DFT results

compound  space group  system  theory  remark  surface energy σ [J m⁻²]
(0001) trigonal Pt7Au2 surface  #162  d_slab = 6.9 Å  TM  doubtful: it includes the strain energy of another functional's geometry  2.07